{"compound": "indium monoiodide", "space_group": "No. 15", "system": "Zn atom occupying an In lattice site (Zn_In), 1 out of 14", "method": "DFT-LDA", "remark": "doubtful: it includes the strain energy of another functional's geometry", "energy of substitution [eV]": 1.04}
{"compound": "ScCuSi", "space_group": "P31m", "system": "Hf substituting for Sc, 1 in 9", "method": "r²SCAN+D3(BJ)-ATM", "remark": "doubtful: it includes the strain energy of another functional's geometry", "energy of substitution [eV]": 0.33}
{"compound": "Li3Cl2Br", "space_group": "No. 156", "system": "Se atom occupying a Br lattice site (Se_Br) (site 2 of 2), 1 out of 8", "method": "DFT-LDA", "remark": "doubtful: it includes the strain energy of another functional's geometry", "energy of substitution [eV]": 3.27}
{"compound": "Cs2SnI6", "space_group": "Fm-3m", "system": "Ta substituting for Sn, 1 in 4", "method": "r2SCAN meta-GGA", "energy of substitution [eV]": -0.77}
{"compound": "HfMoCN", "space_group": "No. 156", "system": "O atom occupying a N lattice site (O_N), 1 out of 9", "method": "GGA-PBE", "energy of substitution [eV]": -1.73}
{"compound": "columbium", "system": "substitutional Ta impurity (Ta_Nb), 1 out of 32", "method": "GGA-PBE", "energy of substitution [eV]": -0.01}
{"compound": "ordered Ge0.5Si2.5N4", "space_group": "No. 6", "system": "O atom occupying a N lattice site (O_N) (site 6 of 8), 1 out of 24", "method": "r2SCAN meta-GGA", "remark": "doubtful", "energy of substitution [eV]": 1.43}
{"compound": "hexagonal barium metatitanate", "space_group": "No. 194", "system": "Ni atom occupying a Ti lattice site (Ni_Ti) (site 2 of 2), 1 out of 6", "method": "GGA-PBE", "energy of substitution [eV]": 8.09}